Simulation summary

r2SCAN+rVV10 gives polar orthorhombic (Pca21) Hf0.5Zr0.5O2 with Ba on 3.12% of the cation sites and compensating vacancies on 1.56% of the O sites (clamped to the polar phase's (111) plane at -1% biaxial strain, in its own lowest orientation, one quasi-random Zr16Hf15BaO63 cell) an average QTAIM atomic charge of Ba of 1.52 e, an average QTAIM atomic charge of Hf of 2.72 e, an average QTAIM atomic charge of Zr of 2.68 e and an average QTAIM atomic charge of O of -1.35 e.
PBEsol ΔSCF on r2SCAN geometries gives an O atom (bonded to 3 Hf at 2.01 to 2.12 Å; 2.9 Å from the defect's centre; 3.4 Å into the monoclinic HfO2(001) from the electrode's outer plane) at N on O's site (1.7 Å into the monoclinic HfO2(001) from the electrode's outer plane) in a stack of monoclinic HfO2(001) between Ti3AlC(001) electrodes (remark: atoms' shifts narrowly missed their lab check; one small model of the interface; atoms move off their sites; the stack's own moments are left out; the shift's zero is unsure by a few tenths of an eV) an O 1s core-level shift relative to the mean binding energy 3 to 5.5 Å from the metal in defect-free monoclinic HfO₂(001) of -0.52 eV, an O 1s binding-energy shift excluding final-state screening, referenced to the average 3 to 5.5 Å from the metal in monoclinic HfO₂(001) without the defect of -0.38 eV and a screening part of the O 1s XPS chemical shift, measured from the mean line position 3–5.5 Å away from the metal in (001)-oriented monoclinic HfO₂ with the defect absent of -0.14 eV.
HSE06-D3(BJ)//r2SCAN+rVV10 predicts that the etch step Br2(g) → Br (on 1 O) + Br (on 1 Sn) (Br2 breaking its Br-Br bond) on bare (110)-oriented rutile SnO₂ surface (cell area 1.29 nm²) (remark: not checked against measurements; sensitive to the slab's thickness) has an adsorption energy ΔE_ads of the unreacted species (more negative = more strongly bound) of -1.04 eV and a product energy minus the sum of the isolated reactant energies of -1.32 eV.
RPBE on rescaled r2SCAN geometries gives the C-O pair (C off-centre on a vacant Ni site and O off-centre on a vacant Ni site) in NiAl (space group Pm-3m) (CsCl type structure, 108-site supercell) (remark: not checked against measurements; the lone C has another site of nearly the same energy; may include binding to the vacancies beside the guests; the two sharing one site, which wasn't tried, may be lower) a binding energy of the lowest-energy configuration found (positive = attractive) of 1.219 eV.
rev-vdW-DF2 gives the band of the skeletal bend at N bonded to two C and two Ru (mixed with the skeletal bend at Ru bonded to N and 9 Ru; torsion of CH3 bonded to N; the lower in wavenumber of 2 such; one mode per cell) at the reacting site after the step Ta(NMe2)5 → Ta(NMe2)4* + NMe2* on uncovered (0001) face of ruthenium (1.0 nm² surface cell) (remark: not checked against measurements; the product may have lower forms) an infrared intensity per cell for polarization perpendicular to the surface of 0.7 km/mol.
r2SCAN+rVV10 gives the removal of one surface atom as Ir(g) on initially bare Ir(100), after adsorbing 6.8 S per nm² (1.18 nm² cell) (remark: not checked against measurements; an upper bound) an energy of removal at the most favourable site found, using surface ligands where any are needed of 8.36 eV.
r2SCAN ΔSCF on r2SCAN+rVV10 geometries gives a C atom (bonded to 3 H and Al; one of 2 alike) of intact adsorbed AlMe3 on bare a-Al₂O₃ surface (surface coverage 0.90 nm⁻²) (remark: not checked against measurements; one small patch, and a learned potential made the glass; at best metastable, as a reacted form is lower) a C 1s BE shift from the vapor-phase AlMe3 value for C with bonds to 3 H and Al of -0.49 eV, a ΔBE_initial(C 1s) vs. C bonded to 3 H and Al in AlMe3(g) of 0.18 eV and a C 1s core-level shift, final-state (screening) term, referenced to C bound to 3 H and Al in gaseous Al(CH3)3 of -0.67 eV.
r2SCAN+rVV10 predicts that polar orthorhombic (Pca21) Hf0.5Zr0.5O2 with Lu on 6.25% of the cation sites and compensating vacancies on 1.56% of the O sites ((111) film at 0% biaxial strain, one quasi-random Hf15Zr15Lu2O63 cell, uniform polarization reversal with oxygen crossing the cation planes, through Pbcm) has an average volume per cation in the transition-state structure of 33.20 Å^3 and a calculated band gap Eg (at the transition state) of 3.8 eV.
r2SCAN-D4/SMD//B3LYP-D4 predicts that H₃O⁺-assisted hydrolysis of WO₂(OH)–OWO₂OH (a cluster mimicking WO₃) at the W–O bond in water (1 additional explicit water molecule(s), etchant 1 mol/L, hydrolysis pathway) (remark: this method missed its lab check; in ωB97M-V/SMD it lies below a neighboring minimum, so is no barrier from that side; includes the metal's uptake of water; the metal may hold too few waters; with so few waters the separated reactants lie too high, so the etchant seems too reactive; forms with a further bridge, which can be much lower, were left out) has a Gibbs energy of the activated complex for tungsten–oxygen bond rupture minus that of the isolated reactants at 25 °C of 46.3 kJ mol⁻¹.
PBEsol on r2SCAN geometries predicts that Li on Ir's site in amorphous Ir45Ta55 (mean over sites) (remark: the same calculation in r2SCAN missed its lab check; a learned potential made the glass; only 1 site gave a value; sites were chosen for an easy hop of the host's atom) has an excess activation energy of vacancy-mediated hopping over Ir's own (hop barrier difference less vacancy binding) of 0.07 eV.
r2SCAN gives an O atom (bonded to 1 Ga and 3 Zn at 1.85 to 2.10 Å) (the highest in coupling of 3 such) in non-crystalline Ga-Zn oxide of metal composition Ga:Zn = 1:2 (quenched structure 7, no defects) (remark: such values missed their lab check; a learned potential made the glass) a ¹⁷O quadrupolar coupling constant C_Q of 2.86 MHz and an EFG tensor asymmetry of 0.86.
HSE06 gives V_O + N near the Al₂O₃/GaN(0001) interface (N-face (000-1) GaN/a-Al₂O₃ interface 2, 1.1 Å into the Al₂O₃) (remark: one site in one model) a net spin moment of the cell at charge +1 of 0.00 μB, a nearest-neighbour distance of the N atom (N–N), q = +1 of 1.601 Å and an IAO-based partial atomic charge on N at total charge +1 of -0.73 e.
r2SCAN ΔSCF on r2SCAN+rVV10 geometries gives an F atom (bonded to C, and to Ti of the surface; one of 2 alike) of intact adsorbed CH2F2 on bare TiN(100) (coverage 0.86 per nm²) (remark: not checked against measurements; the hole is probably overscreened in this small cell) a F 1s BE shift (after adding the work function of the surface without adsorbates, reference: F attached to C in CH₂F₂ vapor) of -1.95 eV and an electronic relaxation part of the work-function-corrected fluorine 1s XPS shift vs. F attached to C in CH₂F₂ vapour (Φ of the adsorbate-free surface added) of -3.05 eV.
LAK on r2SCAN geometries predicts that an O atom (bonded to 3 In and 1 Zn; 3.81 Å from the defect) at an O vacancy holding one H (charge -1; as H on metal; the missing O was bonded to 3 In; nearest metals In at 1.9 Å, In at 2.0 Å, In at 2.7 Å, Zn at 3.0 Å and Zn at 3.1 Å) in amorphous In-Zn oxide (In:Zn = 2:1) (remark: such values missed their lab check; a learned potential made the glass; it may ionize in a larger cell; metals trap two of the electrons, and in HSE06 such forms are almost never as stable as charge +1) has a ¹⁷O quadrupolar coupling constant C_Q of 3.22 MHz.
r2SCAN gives a Ga atom (bonded to 4 O; 3.43 Å from the defect) at interstitial H (charge +1; as a hydroxyl; nearest metals Ga at 2.4 Å, Ga at 2.4 Å, Ga at 2.4 Å, In at 2.8 Å and In at 2.9 Å) in non-crystalline In-Ga oxide of metal composition In:Ga = 2:1 (remark: such values missed their lab check; a learned potential made the glass) a C_Q (e²qQ/h) of ⁷¹Ga of 14.7 MHz and an EFG tensor asymmetry of 0.81.
harmonic transition-state theory on optB88-vdW//rev-vdW-DF2 gives SiH₃Cl(a) → SiH₂Cl(a) + H(a) on Si-terminated NbSi₂(10-12) predosed to a coverage of 16.3 F atoms/nm² (supercell area of 1.53 nm²) (remark: the same calculation in rev-vdW-DF2 missed its lab check on clean surfaces' barriers; the surface itself rearranges; an adsorbed state may be short-lived; the layer rearranges into a higher form than its reference, and a lower one may exist; the layer has a lower arrangement that the search missed; the layer rearranges into a lower form than its reference; may include a further rebuilding of the surface; only an estimate, as no saddle converged; may be too fast, as any rise to the separated fragments isn't counted) a common logarithm of the rate constant of the back reaction in s⁻¹ per site, at 300 °C and unit coverages of 8.9.